First-principles data

| compound | case | theory | remark | result |
|---|---|---|---|---|
| bare, unpassivated (10-10) AlN | surface Al atom (bonded to 3 N, and to C of the adsorbate; level with the adsorbate-free surface's top heavy atom; one of 2 alike) beside adsorbed Pt(MeCp)Me3 (with a ligand detached from its metal), coverage 1.08 per nm² | PBEsol ΔSCF on r²SCAN+rVV10 geometries | its lab check passed, but had no case like this; partly dissociated, with a bond stretched by over 18% | core-level Al 2p3/2 binding-energy shift (relative to the substrate's own line) 0.02 eV |
| bare α-Al2O3(0001) | surface Al atom (bonded to 3 O, and to Cl of the adsorbate; 0.4 Å above the adsorbate-free surface's top heavy atom) beside reacted WOCl4 (split into Cl2OW (on Al and O) and 2 × Cl (on Al)), coverage 0.73 per nm² | r²SCAN ΔSCF on r²SCAN+rVV10 geometries | its lab check passed, but had no case like this; other products may be lower | core-level Al 2p3/2 binding-energy shift (relative to the substrate's own line) 0.38 eV; initial-state part of the Al 2p3/2 shift (relative to the substrate's own line) 0.17 eV; final-state (screening) part of the Al 2p3/2 shift (relative to the substrate's own line) 0.21 eV |
| fluorine-passivated Si(100)-2×1 surface with a single F on every dimer atom | Al atom (bonded to 3 C, and to F of the surface) of intact adsorbed AlMe3, coverage 0.85 per nm² | PBEsol ΔSCF on r²SCAN+rVV10 geometries | not checked against measurements; at best metastable, as a reacted form is lower | core-level Al 2p3/2 binding-energy shift (relative to Al bonded to 3 C in gaseous AlMe3) -1.31 eV |
| bare monoclinic-phase HfO2 (001) substrate | Al atom (bonded to 2 C and Cl, and to O of the surface) of intact adsorbed AlMe2Cl, coverage 0.95 per nm² | PBEsol ΔSCF on r²SCAN+rVV10 geometries | not checked against measurements; the surface is metastable, as it has a lower form; a bond of the surface opens | core-level Al 2p3/2 binding-energy shift (relative to Al bonded to 2 C and Cl in gaseous AlMe2Cl) -1.85 eV |
| α-cristobalite SiO2(101) with 4.9 NH2 per nm² | Al atom (in AlCl2; bonded to 2 Cl, and to 2 N of the surface) of the adsorbed product of the step N-H* + AlCl3 → N-AlCl2* + HCl, coverage 0.61 per nm² | HSE06 ΔSCF on r²SCAN+rVV10 geometries | not checked against measurements; one of several forms of this termination; the surface is metastable, as it has a lower form; the product may have lower forms | core-level Al 2p3/2 binding-energy shift (relative to Al bonded to 3 Cl in gaseous AlCl3) -3.71 eV |